Compound; Space group; Theory; L*; Redness (a*); b*; CIE 1976 a,b chroma
rhombohedral Au₄AlP₁₀; No. 160; r²SCAN; 69; -2; -3; 3
monoclinic Ca₂In₃Sn₄; No. 12; r²SCAN; 90; 1; 0.00; 1
orthorhombic cobalt dioxide; No. 58; r2SCAN+U; 62; 6; -6; 9
hexagonal Zr₆RhIn₂; No. 189; r²SCAN; 77; 0.00; 1; 1
tetragonal BaMgGe; No. 129; r²SCAN; 76; -1; 3; 4
NdB2C2; P4/mbm; r²SCAN; 56; 9; 2; 9
hexagonal Hf₅AuSb₃; No. 193; r²SCAN; 77; -1; 6; 6
B2 TmCd; -; r²SCAN; 76; 2; 2; 2
orthorhombic La₃GaGe; No. 59; r²SCAN; 77; -1; 2; 2
monoclinic Nb₃InSn; No. 11; r²SCAN; 77; 0.00; 2; 2
tetragonal Ta₅Zn; No. 123; r²SCAN; 79; 2; 5; 5
Ti2MoGe2; P4/mbm; r²SCAN; 76; 0.00; -2; 2
rhombohedral Y₂Fe₃Co; No. 166; r²SCAN; 79; 1; 4; 4
rhombohedral BaMgAg₂; No. 160; r²SCAN; 85; 2; 4; 4
hexagonal Zr₆RuSn₂; No. 189; r²SCAN; 76; 5; 1; 5
cubic HfGa₇; No. 225; r²SCAN; 90; 3; 2; 4
tetragonal Mg₂Rh₄AlGe; No. 123; r²SCAN; 77; 0.00; 2; 2
Mg4Pd2Ag; R-3m; r²SCAN; 91; -4; 17; 17
cubic Mn₂FeGa; No. 225; r²SCAN; 76; 1; 4; 4
Ca2AgIn3; Pmm2; r²SCAN; 81; 4; 5; 6
monoclinic CH₅S; No. 9; r2SCAN+rVV10; 66; -7; 16; 17
tetragonal Pd₅PbSb; No. 123; r²SCAN; 84; 0.00; 9; 9
tetragonal Ni₆AlGe; No. 123; r²SCAN; 82; 0.00; 7; 7
Y4Sb3Te; Pmmm; r2SCAN+rVV10; 67; -3; -1; 3
hexagonal SrZn₅; No. 191; r²SCAN; 84; -3; -3; 4
hexagonal La₃AgGa₃Ge₂; No. 189; r²SCAN; 82; 0.00; 4; 4
hexagonal Mg₃NiIr₂In₃; No. 189; r²SCAN; 80; 1; 9; 9
tetragonal Hf₂MoZn; No. 123; r²SCAN; 73; 1; 0.00; 1
orthorhombic La₂Zn₂Al; No. 65; r²SCAN; 81; 1; 0.00; 1
orthorhombic Mg₂CuN; No. 63; r²SCAN; 74; 8; 8; 11
Ti6V7; R-3m; r²SCAN; 84; -2; 2; 3
tetragonal HfRh₂Ag; No. 123; r²SCAN; 79; -1; -4; 4